Formula, Space group, System, Method, Result
Sn4AgAuNi2, C2/m, "(0 1 0) surface, d_slab = 8.2 Å", DFT (r2SCAN), surface energy 1.03 J/m²
SrTeV2O8, C2/m, -, DFT (r2SCAN), lattice constant a 8.654 Å; lattice constant b 5.791 Å; lattice constant c 7.496 Å; density 3.937 g/cm³; mean distance to the nearest neighbour 1.812 Å; mean distance from Te to its 6 nearest neighbours 2.139 Å
AlZn2MgCa, I-4m2, -, SevenNet-l3i5 (machine-learned potential), volume 20.9 Å³ per atom
Ru2SrGeP, I4mm, "point defect Ge_i×, 25 atoms per supercell", DFT (r2SCAN), density of states within about 0.4 eV of the Fermi level 0.330 states/eV per atom